Simulation summary

tetragonal GaAuSc2 (#123) | r²SCAN | unscreened Drude plasma energy 4.24 eV | smallest principal Drude plasma energy ħω_p 4.15 eV | lowest plasmon excitation energy 12.91 eV | Q_LSP (−ε′/ε″) at 633 nm 0.15 | solar absorptance of an opaque sample 44 % | visible light transmission (VLT) through a 10 nm film 30 %
CaVB4 (P6/mmm) | r²SCAN | unscreened Drude plasma energy 3.79 eV | smallest principal Drude plasma energy ħω_p 2.54 eV | lowest plasmon excitation energy 7.26 eV | solar absorptance of an opaque sample 48 % | visible light transmission (VLT) through a 10 nm film 32 % | hyperbolic bandwidth 0.00 eV
tetragonal Ga10Os3Tm2 (#127) | r²SCAN | unscreened Drude plasma energy 1.42 eV | lowest plasmon excitation energy 16.99 eV | solar absorptance of an opaque sample 52 % | visible light transmission (VLT) through a 10 nm film 24 % | hyperbolic bandwidth 0.00 eV | average interband dielectric loss factor ε″ over the 800–2500 nm band 22
rhombohedral SnNi2Sr (#166) | r²SCAN | unscreened Drude plasma energy 5.20 eV | smallest principal Drude plasma energy ħω_p 2.16 eV | lowest plasmon excitation energy 12.01 eV | solar absorptance of an opaque sample 45 % | visible light transmission (VLT) through a 10 nm film 37 % | hyperbolic bandwidth 0.62 eV
orthorhombic Zr4C2P (#63) | r²SCAN | unscreened Drude plasma energy 2.86 eV | smallest principal Drude plasma energy ħω_p 2.46 eV | lowest plasmon excitation energy 18.91 eV | solar absorptance of an opaque sample 49 % | visible light transmission (VLT) through a 10 nm film 34 % | hyperbolic bandwidth 0.00 eV
tetragonal AlCoY2 (#123) | r²SCAN | unscreened Drude plasma energy 3.33 eV | smallest principal Drude plasma energy ħω_p 1.56 eV | lowest plasmon excitation energy 13.01 eV | solar absorptance of an opaque sample 48 % | visible light transmission (VLT) through a 10 nm film 23 % | hyperbolic bandwidth 0.09 eV
tetragonal ZnTi4Zr (#123) | r²SCAN | unscreened Drude plasma energy 3.66 eV | smallest principal Drude plasma energy ħω_p 3.19 eV | lowest plasmon excitation energy 16.44 eV | Q_LSP (−ε′/ε″) at 633 nm 0.24 | solar absorptance of an opaque sample 40 % | visible light transmission (VLT) through a 10 nm film 24 %
trigonal SbTe2 (#164) | r2SCAN+rVV10 | unscreened Drude plasma energy 4.88 eV | lowest plasmon excitation energy 6.62 eV | solar absorptance of an opaque sample 43 % | visible light transmission (VLT) through a 10 nm film 15 % | hyperbolic bandwidth 0.00 eV | average interband dielectric loss factor ε″ over the 800–2500 nm band 26